Relaxed structures from a DFT study of a Ga vacancy near the interface of SiO2 on the polar faces of Al0.25Ga0.75N

They can include metastable forms and reference structures, such as a clean host or a free molecule. Learned potentials proposed many of the starting structures, and made any amorphous part.

A periodic cell (Al20Ga58H6N75O73Si33, charge -2, net moment 1 μB), relaxed in r2SCAN:
265
Lattice="11.4786 0 0 -0.4415 11.4701 0 0.8757 -0.6175 24.9292" pbc="T T T"
N 2.063 8.804 0.317
N 8.517 7.171 0.495
N 4.689 11.348 0.462
N 9.396 4.158 0.705
N 0.163 6.45 0.723
N 5.516 7.858 0.723
N 6.23 4.874 0.778
N 3.296 5.729 0.751
N 7.773 10.331 0.848
N 1.862 0.393 0.856
N 7.228 1.903 0.894
N 1.031 3.394 0.879
N 10.717 9.586 0.889
N 10.361 1.138 0.962
N 4.106 2.694 0.981
Ga 1.962 7.125 1.228
Ga 10.294 7.718 1.231
Ga 3.696 0.838 1.339
Ga 11.155 4.717 1.341
Ga 8.016 5.423 1.255
Ga 7.162 8.51 1.325
Al 1.069 10.02 1.281
Ga 6.809 0.075 1.386
Ga 9.009 2.405 1.43
Ga 2.78 4.007 1.445
Al 5.028 6.224 1.398
Al 0.593 1.648 1.466
Ga 5.894 3.16 1.514
Al 9.464 10.858 1.466
N 10.28 7.723 3.233
N 1.099 9.983 3.222
N 6.777 0.095 3.329
N 3.721 0.859 3.306
N 0.63 1.643 3.338
N 11.171 4.695 3.302
N 8.034 5.453 3.262
N 5.014 6.215 3.317
N 1.977 7.029 3.265
N 7.177 8.49 3.294
N 9.435 10.803 3.343
N 8.975 2.413 3.378
N 5.907 3.203 3.435
N 2.806 4.009 3.389
N 4.122 9.237 3.585
Ga 1.951 0.314 3.886
Ga 10.325 1.127 3.939
Ga 1.032 3.441 3.949
Ga 9.393 4.223 3.93
Al 6.315 4.981 3.929
Al 3.266 5.774 3.911
Ga 0.186 6.495 3.862
Ga 8.519 7.23 3.898
Al 5.419 8.007 3.888
Al 2.408 8.77 3.906
Ga 10.787 9.503 3.862
Ga 7.651 10.267 3.937
Ga 4.569 11.002 3.94
Ga 7.207 1.874 3.981
Ga 4.116 2.657 3.951
N 1.937 0.342 5.846
N 6.333 4.961 5.839
N 3.233 5.763 5.837
N 5.459 7.99 5.842
N 10.765 9.517 5.83
N 10.32 1.116 5.886
N 7.199 1.842 5.928
N 4.112 2.657 5.906
N 0.994 3.445 5.894
N 9.444 4.216 5.892
N 0.187 6.445 5.868
N 8.535 7.242 5.87
N 2.356 8.728 5.88
N 7.62 10.312 5.909
N 4.609 11.054 5.948
Al 1.92 6.981 6.442
Al 4.144 9.254 6.352
Al 6.766 0.095 6.506
Ga 3.701 0.847 6.492
Ga 0.619 1.625 6.474
Ga 8.983 2.404 6.462
Ga 5.899 3.184 6.494
Ga 2.782 3.967 6.455
Al 11.184 4.699 6.456
Ga 8.082 5.465 6.522
Ga 5.02 6.241 6.512
Ga 10.311 7.74 6.455
Ga 7.187 8.499 6.515
Ga 1.046 10.03 6.465
Ga 9.427 10.782 6.452
N 4.186 9.229 8.347
N 6.772 0.111 8.412
N 0.647 1.582 8.431
N 8.979 2.387 8.394
N 2.811 3.915 8.406
N 11.183 4.665 8.353
N 1.929 6.949 8.363
N 10.279 7.769 8.421
N 1.061 10.1 8.446
N 9.441 10.77 8.405
N 3.667 0.89 8.465
N 5.867 3.225 8.464
N 8.038 5.443 8.492
N 5.065 6.237 8.527
N 7.146 8.481 8.495
Al 4.118 2.676 8.95
Ga 0.113 6.46 8.947
Ga 2.395 8.768 8.887
Al 1.951 0.371 9.048
Ga 10.311 1.106 8.977
Ga 7.21 1.911 9.035
Ga 1.034 3.392 9.041
Ga 9.418 4.166 9.028
Ga 3.283 5.676 9.037
Ga 7.661 10.281 9.012
Ga 4.562 11.03 9.003
Al 6.323 4.948 9.145
Ga 8.519 7.239 9.116
Al 5.421 8.01 9.137
Ga 10.778 9.534 9.071
N 4.086 2.727 10.796
N 2.366 8.692 10.842
N 10.301 1.121 10.892
N 9.436 4.102 10.948
N 0.151 6.487 10.88
N 7.693 10.29 10.94
N 1.979 0.387 11.008
N 7.257 1.915 10.993
N 0.994 3.307 10.998
N 3.206 5.717 11.036
N 4.534 11.018 11.02
N 6.317 4.928 11.117
Al 1.881 6.957 11.142
N 8.539 7.24 11.068
N 10.823 9.571 11.085
N 5.344 8.077 11.156
Ga 6.789 0.112 11.53
Ga 3.793 0.987 11.47
Ga 11.202 4.673 11.528
Ga 1.175 10.041 11.547
Ga 9.435 10.829 11.52
Al 0.547 1.54 11.574
Al 9.02 2.367 11.57
Ga 5.822 3.079 11.593
Ga 2.749 3.891 11.668
Ga 8.162 5.405 11.672
Ga 7.217 8.538 11.696
Al 3.944 9.331 11.653
Ga 4.975 6.216 11.804
Ga 10.334 7.736 11.754
O 5.095 1.988 13.053
O 2.69 9.727 13.111
O 11.708 0.961 13.198
H 2.793 3.776 13.187
O 6.941 -0.065 13.306
O 9.302 2.13 13.268
O 11.385 5.125 13.277
H 10.543 7.853 13.268
O 8.687 5.248 13.396
O 7.518 8.913 13.473
O 4.986 6.044 13.64
O 9.081 11.036 13.785
Si 10.289 1.077 13.976
Si 7.496 10.409 14.057
Si 10.08 5.233 14.199
Si 5.216 2.274 14.656
O 3.281 7.701 14.666
Si 3.002 9.283 14.687
O 6.387 3.42 14.794
O 4.379 10.067 14.933
Si 4.144 6.357 14.976
O 3.736 2.712 15.153
O 10.155 4.005 15.246
O 10.093 6.551 15.182
O 2.997 5.23 15.252
O 10.626 1.461 15.512
O 5.621 1.026 15.593
O 6.909 10.469 15.58
O 1.157 3.236 15.699
Si 2.695 3.746 15.829
O 1.864 9.556 15.804
O 7.751 5.587 15.905
Si 5.368 10.921 15.884
Si 11.069 2.953 16.027
Si 7.127 4.072 16.088
O 5.05 6.571 16.347
Si 8.945 6.668 16.297
O 8.623 8.263 16.526
O 10.899 9.662 16.634
O 8.142 3.005 16.757
O 5.932 4.263 17.172
Si 0.949 9.403 17.154
O 2.994 3.777 17.393
Si 9.458 9.397 17.354
O 4.877 10.562 17.372
O 10.629 3.059 17.596
O 8.597 10.749 17.633
Si 5.587 5.761 17.684
O 9.467 6.176 17.749
O 1.053 7.946 17.9
Si 9.072 2.966 18.098
O 1.415 10.562 18.207
O 6.919 6.284 18.497
O 4.382 5.634 18.741
Si 3.119 4.611 18.753
O 9.866 8.912 18.845
Si 5.356 -0.463 18.934
O 8.883 1.585 18.893
O 1.811 5.545 18.928
Si 8.432 5.79 18.941
Si 8.462 0.035 18.975
O 4.467 0.889 19.114
O 8.581 4.172 19.077
O 6.887 -0.057 19.169
Si 1.365 7.068 19.265
Si 1.671 -0.366 19.745
O 3.363 3.435 19.816
O 4.438 9.72 19.812
O 2.09 1.18 19.966
O 2.604 7.805 19.981
Si 3.576 1.856 20.093
O 11.166 10.893 20.141
O 11.555 6.871 20.24
Si 9.952 9.837 20.19
O 8.902 6.522 20.285
O 8.64 10.762 20.273
Si 3.248 9.086 20.743
O 2.117 10.247 20.77
Si 10.193 7.118 21.082
O 10.083 8.72 21.32
O 4.355 1.909 21.493
O 5.785 -0.239 22.05
O 3.574 8.639 22.258
Si 5.248 1.164 22.606
O 10.084 6.435 22.56
O 1.416 7.325 23.08
O 6.179 8.627 23.18
O 5.306 4.135 23.272
O 11.477 4.281 23.307
O 6.453 1.931 23.376
O 10.197 1.92 23.393
O 8.768 4.088 23.393
O 2.747 4.759 23.365
O 7.402 6.271 23.376
O 8.235 -0.567 23.513
O 1.538 0.94 23.539
Ga 6.045 10.361 23.467
O 4.724 6.598 23.557
O 8.794 8.335 23.566
Si 2.549 8.382 23.555
O 1.906 9.915 23.562
O 10.35 10.366 23.626
O 4.103 0.66 23.707
Ga 1.169 5.617 23.694
Si 8.944 6.742 23.695
Si 10.203 3.466 23.818
Ga 6.998 3.742 23.763
Ga 11.278 0.605 23.914
Si 4.207 5.099 23.881
Si 2.691 -0.054 24.022
Si 6.156 7.26 23.957
Si 8.877 9.859 24.006
H 8.061 1.255 24.797
H 1.939 2.763 24.782
H 11.554 9.065 24.797
H 5.067 2.118 24.896

A periodic cell (Al20Ga58H6N75O73Si33, charge +1), relaxed in r2SCAN:
265
Lattice="11.4786 0 0 -0.4415 11.4701 0 0.8757 -0.6175 24.9292" pbc="T T T"
N 8.536 7.123 0.489
N 5.522 7.849 0.637
N 9.407 4.14 0.691
N 3.312 5.636 0.741
N 0.186 6.449 0.709
N 1.75 0.459 0.772
N 7.233 1.896 0.845
N 1.025 3.392 0.838
N 6.226 4.846 0.756
N 10.823 9.531 0.802
N 10.333 1.087 0.877
N 4.15 2.557 0.908
N 7.907 10.215 0.928
Ga 7.017 0.07 1.333
Ga 3.571 0.786 1.339
Ga 8.016 5.385 1.27
Ga 10.278 7.691 1.258
Ga 7.171 8.424 1.345
Al 1.032 10.154 1.331
Al 0.517 1.675 1.445
Ga 9.016 2.386 1.412
Ga 2.821 3.86 1.422
Ga 11.129 4.675 1.355
Al 5.048 6.212 1.386
Ga 5.901 3.134 1.504
Ga 1.882 6.624 1.497
Al 9.55 10.809 1.47
N 6.758 0.043 3.233
N 10.282 7.69 3.223
N 1.112 9.95 3.187
N 3.709 0.796 3.257
N 0.618 1.615 3.302
N 8.975 2.364 3.342
N 2.821 3.946 3.348
N 11.172 4.661 3.289
N 8.04 5.409 3.252
N 5.017 6.176 3.292
N 1.967 6.941 3.34
N 7.17 8.433 3.288
N 9.471 10.764 3.325
N 5.907 3.163 3.407
N 4.113 9.172 3.442
Ga 1.936 0.298 3.914
Ga 9.387 4.172 3.944
Al 6.322 4.942 3.935
Ga 0.128 6.442 3.949
Ga 8.51 7.185 3.922
Al 5.408 7.969 3.898
Al 2.427 8.735 3.916
Ga 10.788 9.46 3.899
Ga 7.663 10.216 3.916
Ga 4.561 10.92 3.91
Ga 10.325 1.092 3.959
Ga 7.202 1.831 3.966
Ga 4.132 2.601 3.957
Ga 1.037 3.402 3.961
Al 3.312 5.687 3.963
N 1.939 0.305 5.835
N 6.336 4.926 5.827
N 3.244 5.711 5.842
N 5.444 7.964 5.827
N 2.371 8.692 5.849
N 10.777 9.478 5.828
N 10.326 1.082 5.877
N 7.2 1.797 5.892
N 4.116 2.608 5.883
N 1 3.409 5.882
N 9.449 4.175 5.88
N 0.182 6.409 5.886
N 8.539 7.206 5.867
N 7.625 10.28 5.866
N 4.611 11 5.896
Al 4.148 9.217 6.415
Al 6.768 0.053 6.499
Ga 3.712 0.801 6.5
Ga 0.621 1.591 6.499
Ga 8.983 2.363 6.475
Ga 5.905 3.146 6.501
Ga 2.788 3.917 6.482
Al 11.185 4.653 6.484
Ga 8.086 5.426 6.539
Ga 5.032 6.207 6.54
Al 1.932 6.943 6.457
Ga 10.305 7.712 6.497
Ga 7.183 8.468 6.519
Ga 1.057 9.99 6.49
Ga 9.43 10.748 6.465
N 1.937 6.92 8.349
N 6.775 0.077 8.391
N 3.676 0.856 8.448
N 0.656 1.549 8.431
N 8.984 2.355 8.388
N 2.818 3.882 8.408
N 11.191 4.633 8.36
N 10.288 7.742 8.432
N 4.187 9.201 8.356
N 1.072 10.066 8.442
N 9.449 10.738 8.396
N 5.873 3.193 8.451
N 8.046 5.411 8.486
N 5.071 6.208 8.525
N 7.151 8.454 8.479
Ga 2.395 8.728 8.923
Ga 10.315 1.072 8.996
Ga 7.217 1.877 9.043
Al 4.126 2.643 8.961
Ga 9.424 4.134 9.047
Ga 0.127 6.431 8.969
Ga 7.671 10.253 9.023
Ga 4.571 11.005 9.028
Al 1.962 0.338 9.067
Ga 1.04 3.36 9.066
Ga 3.284 5.649 9.059
Ga 8.524 7.21 9.128
Ga 10.786 9.51 9.104
Al 6.331 4.918 9.157
Al 5.431 7.982 9.155
N 4.096 2.702 10.795
N 10.311 1.094 10.898
N 0.161 6.463 10.887
N 2.372 8.657 10.857
N 7.708 10.268 10.936
N 1.995 0.361 11.009
N 7.268 1.891 10.985
N 1.004 3.284 11.007
N 9.443 4.078 10.956
N 3.213 5.692 11.04
N 4.543 10.998 11.022
N 6.328 4.908 11.114
N 8.547 7.218 11.063
N 5.355 8.058 11.149
N 10.838 9.554 11.096
Al 1.885 6.926 11.203
Ga 6.804 0.09 11.53
Ga 3.805 0.97 11.493
Ga 11.209 4.649 11.55
Al 0.561 1.515 11.582
Al 9.03 2.343 11.58
Ga 5.835 3.062 11.597
Ga 1.191 10.02 11.594
Ga 9.446 10.808 11.565
Ga 2.761 3.865 11.682
Ga 8.172 5.386 11.688
Ga 7.229 8.515 11.697
Al 3.953 9.309 11.657
Ga 4.986 6.197 11.812
Ga 10.34 7.715 11.765
O 5.117 2.005 13.051
O 2.662 9.734 13.095
O 11.731 0.937 13.202
H 2.808 3.756 13.2
O 6.962 -0.09 13.298
O 9.322 2.115 13.272
O 11.415 5.139 13.281
H 10.552 7.84 13.277
O 8.718 5.27 13.401
O 7.556 8.889 13.463
O 4.994 6.06 13.64
O 9.11 11.02 13.755
Si 10.316 1.07 13.984
Si 7.527 10.385 14.042
Si 10.109 5.247 14.209
Si 5.25 2.321 14.65
O 3.306 7.737 14.669
Si 3.007 9.313 14.675
O 6.418 3.468 14.783
O 4.378 10.126 14.864
Si 4.163 6.385 14.982
O 3.776 2.744 15.168
O 10.174 4.005 15.235
O 10.126 6.562 15.197
O 3.017 5.258 15.268
O 10.652 1.462 15.516
O 5.697 1.071 15.554
O 6.932 10.454 15.558
O 1.185 3.245 15.68
Si 2.716 3.767 15.83
O 1.871 9.599 15.792
Si 5.399 10.961 15.8
O 7.781 5.607 15.924
Si 11.099 2.963 16.016
Si 7.152 4.095 16.093
O 5.08 6.605 16.342
Si 8.971 6.689 16.304
O 8.626 8.281 16.53
O 10.88 9.689 16.603
O 8.163 3.026 16.77
Si 0.928 9.459 17.114
O 5.95 4.288 17.174
Si 9.451 9.424 17.345
O 4.884 10.64 17.29
O 2.989 3.794 17.406
O 10.669 3.092 17.586
O 8.594 10.777 17.626
Si 5.611 5.79 17.676
O 9.495 6.221 17.768
O 1.054 8.014 17.893
Si 9.116 3 18.093
O 1.355 10.639 18.168
O 6.936 6.303 18.516
Si 3.128 4.662 18.737
O 4.39 5.681 18.725
Si 5.377 -0.322 18.809
O 9.883 8.962 18.848
Si 8.475 0.094 18.948
O 8.962 1.621 18.906
O 1.816 5.599 18.922
Si 8.451 5.81 18.939
O 4.452 0.993 19.043
O 6.888 0.088 19.112
O 8.621 4.199 19.086
Si 1.369 7.118 19.227
Si 1.618 -0.276 19.689
O 4.476 9.837 19.677
O 3.367 3.514 19.845
O 2.068 1.257 19.933
O 2.629 7.857 19.95
Si 3.557 1.927 20.043
Si 9.927 9.886 20.19
O 11.144 10.95 20.179
O 8.927 6.533 20.304
O 11.608 6.957 20.282
O 8.596 10.788 20.266
Si 3.268 9.213 20.516
O 2.12 10.325 20.681
Si 10.204 7.173 21.061
O 10.062 8.767 21.334
O 4.331 1.898 21.468
O 5.876 -0.199 21.978
O 3.698 8.859 22.08
Si 5.265 1.176 22.544
O 10.15 6.504 22.574
O 6.243 8.398 22.84
O 5.352 4.276 23.211
Ga 5.646 10.007 23.201
O 11.505 4.303 23.316
O 2.752 4.717 23.341
O 7.403 6.162 23.345
O 1.654 7.363 23.288
Si 2.648 8.574 23.265
O 1.415 0.945 23.425
O 6.402 1.993 23.359
O 10.128 1.977 23.353
O 8.811 4.193 23.41
O 1.792 9.959 23.439
O 9.762 10.596 23.412
O 4.087 0.57 23.627
O 8.691 8.271 23.608
Ga 7.02 3.814 23.722
Ga 1.214 5.6 23.678
O 4.604 6.685 23.662
Si 8.951 6.665 23.674
Ga 11.144 0.599 23.831
Si 10.216 3.501 23.804
Si 2.595 0.013 23.924
Si 4.191 5.118 23.857
Si 6.177 7.18 23.86
Si 8.615 9.767 24.121
O 7.123 10.503 24.276
H 1.911 2.78 24.741
H 11.638 8.97 24.71
H 8.043 1.289 24.751
H 5.16 2.011 24.826
N 3.438 9.061 24.914
N 4.403 9.847 24.908

A periodic cell (Al20Ga58H6N75O73Si33, charge +1), relaxed in r2SCAN:
265
Lattice="11.4786 0 0 -0.4415 11.4701 0 0.8757 -0.6175 24.9292" pbc="T T T"
N 2.051 8.767 0.306
N 8.474 7.3 0.526
N 9.412 4.211 0.664
N 3.342 5.746 0.725
N 0.151 6.454 0.687
N 7.263 1.95 0.845
N 1.079 3.42 0.844
N 6.253 4.951 0.751
N 7.716 10.475 0.827
N 2.032 0.401 0.857
N 10.453 1.195 0.934
N 4.166 2.691 0.926
N 10.729 9.631 0.877
N 5.288 8.155 1.008
Ga 1.934 7.084 1.2
Ga 10.342 7.762 1.232
Al 1.106 10.055 1.243
Ga 6.577 0.167 1.338
Ga 3.957 0.777 1.331
Ga 11.182 4.716 1.322
Ga 8.053 5.463 1.252
Al 0.706 1.657 1.438
Ga 9.057 2.43 1.387
Ga 2.832 3.985 1.406
Al 5.024 6.167 1.45
Ga 7.303 8.657 1.403
Al 9.488 10.94 1.435
Ga 5.939 3.202 1.484
N 4.406 9.111 1.692
N 4.343 9.02 3.01
N 8.089 5.466 3.246
N 2.046 7.016 3.226
N 10.349 7.737 3.215
N 1.177 9.989 3.181
N 6.837 0.093 3.315
N 3.78 0.85 3.319
N 0.698 1.644 3.308
N 9.031 2.421 3.337
N 2.864 3.998 3.348
N 11.226 4.697 3.275
N 5.078 6.17 3.325
N 7.268 8.509 3.31
N 9.492 10.82 3.308
N 5.964 3.195 3.4
Ga 2 0.328 3.88
Ga 10.39 1.147 3.925
Ga 1.085 3.438 3.939
Ga 9.454 4.222 3.925
Al 6.396 4.941 3.943
Al 3.31 5.74 3.919
Ga 0.228 6.485 3.864
Ga 8.618 7.219 3.917
Al 5.607 7.869 3.928
Al 2.391 8.742 3.85
Ga 10.837 9.522 3.853
Ga 7.282 1.892 3.971
Ga 4.172 2.675 3.954
Ga 7.732 10.31 3.96
Ga 4.675 11.166 3.993
N 1.99 0.343 5.825
N 6.388 4.966 5.832
N 3.288 5.754 5.815
N 0.247 6.458 5.841
N 5.484 8.021 5.792
N 2.491 8.746 5.76
N 10.838 9.52 5.806
N 10.375 1.121 5.862
N 7.246 1.839 5.907
N 4.169 2.65 5.891
N 1.047 3.448 5.872
N 9.498 4.22 5.873
N 8.588 7.248 5.864
N 7.685 10.317 5.903
N 4.658 10.998 5.902
Al 1.986 6.984 6.417
Al 6.837 0.094 6.516
Ga 3.736 0.849 6.5
Ga 0.668 1.629 6.483
Ga 9.038 2.404 6.469
Ga 5.953 3.183 6.51
Ga 2.827 3.958 6.469
Al 11.24 4.703 6.459
Ga 8.141 5.464 6.539
Ga 5.064 6.229 6.525
Ga 10.371 7.75 6.472
Ga 7.25 8.511 6.528
Al 4.206 9.244 6.47
Ga 1.117 10.037 6.457
Ga 9.501 10.791 6.467
N 11.232 4.671 8.344
N 1.977 6.969 8.312
N 6.807 0.108 8.402
N 3.718 0.884 8.443
N 0.697 1.577 8.424
N 9.022 2.385 8.386
N 2.852 3.92 8.399
N 10.331 7.774 8.419
N 4.228 9.229 8.372
N 1.121 10.094 8.42
N 9.49 10.768 8.4
N 5.911 3.225 8.456
N 8.083 5.446 8.486
N 5.106 6.245 8.506
N 7.184 8.482 8.482
Ga 2.427 8.757 8.935
Ga 10.356 1.105 8.992
Ga 7.253 1.911 9.049
Al 4.158 2.678 8.955
Ga 9.466 4.166 9.035
Ga 3.313 5.688 9.041
Ga 0.171 6.464 8.96
Ga 7.71 10.283 9.03
Al 2.001 0.369 9.072
Ga 1.073 3.39 9.057
Al 6.364 4.949 9.15
Ga 8.568 7.241 9.128
Ga 10.832 9.539 9.096
Ga 4.604 11.043 9.051
Al 5.469 8.005 9.169
N 4.116 2.728 10.784
N 10.331 1.118 10.893
N 9.467 4.1 10.942
N 0.197 6.484 10.887
N 2.399 8.684 10.861
N 7.73 10.288 10.947
N 2.025 0.391 11.019
N 7.283 1.912 10.998
N 1.021 3.301 11.003
N 3.236 5.72 11.019
N 4.563 11.021 11.031
N 6.344 4.928 11.105
N 8.576 7.243 11.068
N 10.87 9.576 11.094
Al 1.915 6.954 11.218
N 5.378 8.073 11.156
Ga 6.826 0.108 11.549
Ga 3.838 1.007 11.548
Ga 11.229 4.667 11.545
Al 0.577 1.528 11.595
Al 9.051 2.367 11.578
Ga 5.843 3.078 11.59
Ga 1.218 10.052 11.619
Ga 9.472 10.828 11.558
Ga 2.78 3.89 11.661
Ga 8.188 5.402 11.669
Ga 7.251 8.535 11.715
Al 3.978 9.332 11.66
Ga 5.002 6.207 11.814
Ga 10.373 7.738 11.766
O 5.035 1.934 13.029
O 2.622 9.763 13.106
O 11.705 0.9 13.198
H 2.829 3.8 13.179
O 6.935 -0.069 13.322
O 9.323 2.107 13.267
O 11.369 5.118 13.291
H 10.576 7.853 13.281
O 8.668 5.212 13.391
O 7.499 8.902 13.492
O 4.966 6.001 13.637
O 9.065 11.011 13.799
Si 10.29 1.045 13.989
Si 7.471 10.394 14.088
Si 10.055 5.205 14.208
O 3.21 7.658 14.543
Si 5.146 2.238 14.644
Si 2.949 9.242 14.663
O 6.327 3.376 14.76
Si 4.087 6.335 14.947
O 4.355 9.987 14.878
O 3.67 2.689 15.132
O 2.95 5.206 15.247
O 10.046 6.527 15.184
O 10.108 3.977 15.252
O 10.608 1.43 15.524
O 5.537 0.981 15.564
O 6.841 10.447 15.6
O 1.102 3.224 15.706
Si 2.64 3.724 15.827
O 1.847 9.489 15.817
O 7.683 5.567 15.877
Si 5.283 10.879 15.858
Si 11.019 2.93 16.042
Si 7.051 4.055 16.055
O 4.963 6.594 16.328
Si 8.877 6.642 16.276
O 8.558 8.242 16.494
O 10.862 9.6 16.593
O 8.059 2.993 16.747
O 5.837 4.264 17.116
Si 0.898 9.345 17.14
Si 9.418 9.361 17.305
O 4.679 10.55 17.322
O 2.934 3.743 17.396
O 10.55 3.028 17.604
Si 5.497 5.756 17.65
O 8.61 10.746 17.586
O 9.38 6.162 17.744
O 0.975 7.895 17.904
Si 8.988 2.947 18.086
O 1.333 10.51 18.205
O 6.827 6.264 18.482
Si 3.047 4.587 18.747
O 4.296 5.625 18.717
O 9.8 8.88 18.812
Si 8.384 0.006 18.887
O 8.776 1.56 18.883
Si 8.335 5.763 18.918
Si 4.805 10.993 18.875
O 6.811 -0.159 19.001
O 1.723 5.497 18.957
O 8.495 4.15 19.075
O 4.42 0.893 19.17
Si 1.266 7.017 19.266
Si 1.56 -0.386 19.719
O 3.305 3.423 19.831
O 4.34 9.712 19.795
O 1.992 1.158 19.934
O 2.497 7.765 19.999
Si 3.466 1.843 20.099
Si 9.852 9.82 20.137
O 11.044 10.9 20.118
O 8.489 10.697 20.232
O 8.786 6.499 20.284
O 11.457 6.842 20.264
Si 3.129 9.074 20.693
O 1.994 10.226 20.769
Si 10.076 7.114 21.055
O 9.964 8.721 21.295
O 5.93 0.006 21.604
O 4.126 1.872 21.584
O 3.543 8.669 22.216
Si 5.233 1.17 22.502
O 9.915 6.5 22.584
Ga 6.45 10.387 22.555
O 1.388 7.342 23.067
O 5.4 4.346 23.166
O 11.446 4.36 23.228
O 6.375 1.981 23.311
O 8.325 -0.438 23.354
O 10.288 1.959 23.381
O 8.742 4.106 23.372
O 2.791 4.824 23.354
Si 2.539 8.378 23.518
O 8.69 8.494 23.524
O 5.978 8.999 23.538
O 4.347 0.324 23.629
O 1.725 0.956 23.564
Ga 1.175 5.629 23.648
O 4.671 6.755 23.643
O 1.88 9.891 23.619
Ga 6.993 3.74 23.721
O 7.265 6.533 23.708
Si 8.879 6.915 23.748
O 10.403 10.44 23.675
Si 10.207 3.514 23.771
Ga 11.429 0.678 23.886
Si 4.247 5.179 23.853
Si 2.832 -0.108 24.027
Si 8.912 9.992 24.009
Si 6.001 7.524 24.081
H 8.101 1.304 24.749
H 1.991 2.776 24.748
H 5.152 2.081 24.839
H 11.582 9.101 24.783
